DFT results

compound & space group & system & method & remark & result & lab value \\
\hline
monoclinic Pt$_6$Ge$_5$ & No. 11 & - & DFT-r2SCAN & - & bulk modulus B 165 GPa & - \\
orthorhombic YTeI & No. 59 & - & r²SCAN+rVV10 & - & C11 54.3 GPa; C12 10.9 GPa; C13 8.5 GPa; C22 95.6 GPa; C23 7.7 GPa; C33 22.6 GPa & - \\
orthorhombic CrFeCs$_2$S$_4$ & No. 70 & - & r²SCAN+rVV10 & - & average net Bader charge per Cs atom 0.83 e; average net Bader charge per Fe atom 1.04 e; average net Bader charge per Cr atom 1.29 e; average net Bader charge per S atom -1.00 e & - \\
tetragonal PtCrTa$_6$ & No. 139 & - & DFT-r2SCAN & - & resistivity–mean free path product along the worst axis 19.9 ×10⁻¹⁶ Ω m² & - \\
Fe2Al & P-3m1 & - & DFT-r2SCAN & - & magnetic polarization J 1.51 T; spin polarization at the Fermi level -16 % & - \\
K2CoBr2F2 & C2/m & - & r²SCAN+U shifted to the HSE06 gap & - & direct-transition absorption onset at α = 1 × 10⁴ cm⁻¹ 5.24 eV; computed absorption onset relative to the band gap 0.54 eV; direct-transition absorption onset at α = 10 × 10⁴ cm⁻¹ 5.88 eV; optical absorption coefficient for vertical transitions at a wavelength of 589 nm 0.00 per μm; ideal solar cell efficiency for a 0.5 μm thick absorber with direct absorption only 0.0 % & - \\
monoclinic Ba$_2$Sb$_2$O$_5$ & No. 14 & - & DFT-HSE06 & - & computed band gap 2.73 eV & - \\
monoclinic Cd$_2$MgPbF$_8$ & No. 10 & - & DFT-r2SCAN & - & bandgap (r2SCAN, SOC not included) 3.94 eV & - \\
tetragonal ZnRb$_3$Cl$_5$ & No. 140 & - & r²SCAN+rVV10 & - & electron band mass 0.46 m_0 & - \\
orthorhombic C$_6$H$_6$FN & No. 29 & - & r²SCAN+rVV10 & - & computed band gap 2.84 eV & - \\
monoclinic In$_3$ZnIr$_2$Ca$_2$ & No. 8 & iridium-193 Mössbauer spectra & DFT-r2SCAN & - & mean isomer shift δ with respect to metallic iridium 0.43 mm/s & - \\
monoclinic MgBr$_2$·6H$_2$O & No. 12 & - & r²SCAN+rVV10 & - & ΔE$_{hull}$ 0.0 meV atom⁻¹; cohesive energy (E$_{coh}$) 3.59 eV per atom; density ρ 2.18 g/cm³ & density 2 g/cm³ (monoclinic, 298 K) \\
tetragonal NpFeCdO$_6$ & No. 102 & - & r²SCAN+U & - & magnitude of the spin contribution to the iron magnetic moment in the presence of SOC 3.97 μ_B & - \\
tetragonal SnTi$_3$ & No. 139 & - & DFT-r2SCAN & - & n(Ti 3d) per atom summed over filled states 2.9; occupied Ti 3d band center relative to the Fermi level -1.37 eV; n(Sn 5s) per atom summed over filled states 1.4; occupied Sn 5s band center relative to the Fermi level -8.41 eV; n(Sn 5p) per atom summed over filled states 3.3; occupied Sn 5p band center relative to the Fermi level -3.24 eV & - \\
SrCo(PO4)2 & R-3 & - & r²SCAN+U shifted to the HSE06 gap & - & computed absorption onset relative to the band gap 0.10 eV; direct-transition absorption onset at α = 10 × 10⁴ cm⁻¹ 2.62 eV; optical absorption coefficient for vertical transitions at a wavelength of 589 nm 0.00 per μm; ideal solar cell efficiency for a 0.5 μm thick absorber with direct absorption only 11.4 % & - \\
CuGaRhO4 & P4122 & - & DFT-r2SCAN & - & Cu local moment 0.55 μ_B; Rh local moment 0.16 μ_B & - \\
orthorhombic CrNiMg$_{14}$O$_{16}$ & No. 47 & - & DFT-HSE06 & - & size of the largest magnetic moment inside any chromium atomic sphere 3.13 μ_B; size of the largest magnetic moment inside any nickel atomic sphere 1.64 μ_B & - \\
monoclinic CuMg$_{11}$La & No. 12 & - & DFT-r2SCAN & - & color coordinate L* 89; a* value 2; CIE b* 2; CIELAB chroma C* 3 & - \\
monoclinic AgCu(NH$_3$)$_4$(SCN)$_3$ & No. 12 & - & r²SCAN+rVV10 shifted to the HSE06 gap & - & direct-transition absorption onset at α = 1 × 10⁴ cm⁻¹ 3.62 eV; computed absorption onset relative to the band gap 0.05 eV; direct-transition absorption onset at α = 10 × 10⁴ cm⁻¹ 5.86 eV; optical absorption coefficient for vertical transitions at a wavelength of 589 nm 0.00 per μm; ideal solar cell efficiency for a 0.5 μm thick absorber with direct absorption only 0.4 % & - \\
cubic Ni$_{10}$MgP$_3$ & No. 225 & - & DFT-r2SCAN & - & R at λ = 450 nm 47 %; R at λ = 550 nm 50 %; R at λ = 633 nm 60 %; R at λ = 650 nm 60 % & - \\
NiPt5Zn6 & P2/m & - & DFT-r2SCAN & - & density of states at the Fermi level 0.23 per eV per atom & - \\
hexagonal Au$_2$LaCaSb$_2$ & No. 194 & - & r²SCAN+rVV10 & - & PDOS(E$_F$) of calcium 3d orbitals per eV per atom of Ca 0.20; PDOS(E$_F$) of lanthanum 5d orbitals per eV per atom of La 0.81; PDOS(E$_F$) of lanthanum 4f orbitals per eV per atom of La 0.050; PDOS(E$_F$) of gold 5d orbitals per eV per atom of Au 0.093; PDOS(E$_F$) of antimony 5s orbitals per eV per atom of Sb 0.006; PDOS(E$_F$) of antimony 5p orbitals per eV per atom of Sb 0.25 & - \\
monoclinic indium sulfide & No. 8 & - & r²SCAN+rVV10 & - & CB effective mass m$_n$* within the layers 0.40 m_0; electron density-of-states effective mass 0.81 m_0; 300 K effective density of conduction-band states N$_C$ 1.8e+19 cm⁻³; gap to the next-higher conduction band 2.19 eV; hole effective mass 0.88 m_0; in-plane hole mass 2.7 m_0 & - \\
Fr3ZnH5 & I4/mcm & - & DFT-r2SCAN & - & n(Zn 3d) per atom summed over filled states 10; mean energy of the filled zinc 3d states measured from the valence band edge -5.93 eV; n(H 1s) per atom summed over filled states 1.6; mean energy of the filled hydrogen 1s states measured from the valence band edge -2.00 eV & - \\
orthorhombic GaMo$_5$Ta$_6$ & No. 71 & - & DFT-r2SCAN & - & n(Ga 4p) per atom summed over filled states 2.5; occupied Ga 4p band center relative to the Fermi level -3.24 eV & - \\
monoclinic AgLi$_5$S$_3$ & No. 15 & - & DFT-r2SCAN & - & average net Bader charge per Li atom 0.88 e; average net Bader charge per Ag atom 0.24 e; average net Bader charge per S atom -1.55 e & - \\
half-Heusler SnAuMn & - & - & DFT-r2SCAN & - & color coordinate L* 69; a* value -1; CIE b* -6; CIELAB chroma C* 7 & - \\
orthorhombic Rh$_2$FeCa$_2$ & No. 71 & - & DFT-r2SCAN & metallic, and in good metals electrons carry most of the heat & ratio of bulk modulus to shear modulus 2.58; longitudinal elastic wave velocity (v$_l$) 4.75 km/s; transverse sound velocity 2.40 km/s; average speed of sound 2.69 km/s; Debye temperature 296 K; minimum lattice thermal conductivity κ$_{min}$ 0.72 W/m·K & - \\
orthorhombic AlZr$_3$Hf$_2$ & No. 26 & - & DFT-r2SCAN & - & n(Hf 5d) per atom summed over filled states 3.0; occupied Hf 5d band center relative to the Fermi level -1.67 eV; n(Zr 4d) per atom summed over filled states 3.1; occupied Zr 4d band center relative to the Fermi level -1.61 eV; n(Al 3p) per atom summed over filled states 2.3; occupied Al 3p band center relative to the Fermi level -2.40 eV & - \\
Ba2RhIr3Sn4 & P-4m2 & - & DFT-r2SCAN & - & shear modulus G 28.1 GPa; Young's modulus E 77.1 GPa; Poisson coefficient 0.37; density ρ 10.2 g/cm³; inverse volume compressibility 102 GPa; universal anisotropy 0.43 & - \\
tetragonal Zn$_5$Ir$_2$Rh & No. 139 & - & DFT-r2SCAN & - & computed band gap 0.00 eV & - \\
tetragonal Al$_2$GaSc$_3$ & No. 123 & - & DFT-r2SCAN & - & average Bader volume of Sc 12.5 Å3; average Bader volume of Ga 25.2 Å3; average Bader volume of Al 25.5 Å3 & - \\